H-transfer step from adsorbed CH₃CCHC to the Ir(100) surface, CH₃CCHC* → CH₂CCHC* + H* / rev-vdW-DF2 (remark: this method missed its lab check) / transition-state energy relative to the adsorbed reactant 0.72 eV
RhCl(PF₃)₂(a) → RhCl(PF₃)(a) + PF₃(a) on hydrogen-precovered rhodium (111) at 12.7 H nm⁻², simulation cell of 1.57 nm² in the surface plane / r²SCAN+rVV10//rev-vdW-DF2 (remark: the same calculation in rev-vdW-DF2 missed its lab check on clean surfaces' barriers; the barrier may be too high, as the path starts above the reactants' lowest state; the slab's lower magnetic state isn't used) / transition-state energy relative to the adsorbed reactant 0.55 eV / apparent activation barrier, referenced to the gas-phase reactant -2.75 eV / change in transition-state energy from the clean surface, with both energies relative to the gas 0.92 eV
the reaction Ru(Me-amd)2(CO)2* → Ru(Me-amd)(CO)2* + Me-amd* on Ru(10-15) precovered with 5.9 NH per nm², 1.69 nm² cell, Me-amd: N,N'-dimethylacetamidinate / r²SCAN+rVV10//rev-vdW-DF2 (remark: the same calculation in rev-vdW-DF2 missed its lab check on clean surfaces' barriers; the layer rearranges into a higher form than its reference, and a lower one may exist; the search may have missed a lower arrangement of the layer) / transition-state energy relative to the adsorbed reactant 0.33 eV / apparent activation barrier, referenced to the gas-phase reactant -3.27 eV / change in transition-state energy from the clean surface, with both energies relative to the gas 3.05 eV
dissociation of adsorbed CH₃OH into adsorbed CH₃O and H on C₆H₆-precovered Mo(110) (1.7 C₆H₆ per nm²), simulation cell of 1.75 nm² in the surface plane / rev-vdW-DF2 (remark: this method missed its lab check on clean surfaces' barriers) / transition-state energy relative to the adsorbed reactant 0.29 eV / reverse activation barrier from the separately adsorbed products 1.84 eV